{"compound": "germanium Ge-Ge bond oxidation (aqueous, oxidizer H₂O₂, cluster model GeHF₂-GeH₃)", "system": "1 M etchant, +3 explicit H2O, multi-step oxidation", "method": "ωB97M-V/SMD//B3LYP-D4", "remark": "this method missed its lab check; ωB97M-V's barriers for Ge and SiGe are far above those from measured etch rates", "free energy of activation ΔG_act (25 °C, max. rise from reactants or any prior minimum) [kJ mol⁻¹]": 117.9, "per-bond log10 TST rate (rate in s⁻¹) for 1 M etchant at T = 25 °C": -7.9, "log_10 of the second-order transition-state theory rate constant per bond in M⁻¹ s⁻¹ (25 °C, dilute limit)": -7.9}
{"compound": "aqueous cleavage of the Si-O bond of Si(OH)3-OB(OH)3⁻ (a cluster model of borosilicate glass) by HF with H3O⁺", "system": "1 M pre-complexed etchant, +3 explicit H2O, associative route, alternative to the lowest route found", "method": "LC-ωPBE-D3(BJ)/SMD//B3LYP-D4", "remark": "this method missed its lab check", "free energy of activation ΔG_act (25 °C, max. rise from reactants or any prior minimum) [kJ mol⁻¹]": 57.4}
{"compound": "the aqueous cleavage of the Si-N bond of Si(NH2)3-N(CH3)2 (a cluster model of SiCN) by OH⁻", "system": "3 further explicit waters, etchant at 1 mol/L, associative path", "method": "ωB97M-V/SMD//B3LYP-D4", "remark": "this method missed its lab check; ωB97M-V's Si-N barriers are far below those from measured etch rates", "free energy of activation ΔG_act (25 °C, max. rise from reactants or any prior minimum) [kJ mol⁻¹]": 67.1, "per-bond log10 TST rate (rate in s⁻¹) for 1 M etchant at T = 25 °C": 1.0, "log_10 of the second-order transition-state theory rate constant per bond in M⁻¹ s⁻¹ (25 °C, dilute limit)": 1.0}
{"compound": "the aqueous cleavage of the Si-N bond of SiF3-NHSiH3 (a cluster model of silicon nitride) by water (helped by HF)", "system": "3 further explicit waters, etchant at 1 mol/L, an alternative to the lowest path found, associative path", "method": "PBE0-D3(BJ)/SMD//B3LYP-D4", "remark": "this method missed its lab check; rough, as a constrained structure stands in for a saddle; ωB97M-V's Si-N barriers are far below those from measured etch rates", "free energy of activation ΔG_act (25 °C, max. rise from reactants or any prior minimum) [kJ mol⁻¹]": 68.0}